First-principles data

the reaction Ru(dmpd)2(g) + 9 H2(g) → Ru(s) + 4 C2H4(g) + 6 CH4(g), dmpd: 2,4-dimethylpentadienyl by ωB97M(2) with measured sublimation enthalpies (remark: the same calculation in ωB97M-V missed its lab check) => change in enthalpy on reaction, ΔH, at 298 K -3.73 eV
low-density amorphous InGaZnO4 (5.24 g/cm³) with one O atom replaced by F by HSE06 (relaxed in HSE06) (remark: a learned potential made the glass; not checked against measurements; some of its traps are shallow in r2SCAN, and may ionise in a larger cell) => SD of the (+1/-1) CTL over sites 0.18 eV